DFT results

individual Ta atom on an uncovered InP(110) substrate by r2SCAN+rVV10 (remark: a lower site may have been missed) => nearest-neighbor P distance at the saddle point of the minimum-barrier hop 2.23 Å, h_TS of the easiest hop (zero at the clean surface's outermost atom) 0.25 Å, Bader charge at the saddle point for the most favorable hop 0.69 e, adatom spin moment magnitude (Hirshfeld) at the lowest-barrier hopping saddle point 0.83 μB
HCOOH* → HCO* + OH* on PF3-precovered Rh(111) (3.0 PF3/nm²), slab cell with a surface area of 1.01 nm² by rev-vdW-DF2 (remark: this method missed its lab check on clean surfaces' barriers; the barrier may be too high, as the path starts above the reactants' lowest state) => reaction barrier measured from the adsorbed reactant 0.60 eV, reverse E_a relative to isolated adsorbed products 0.59 eV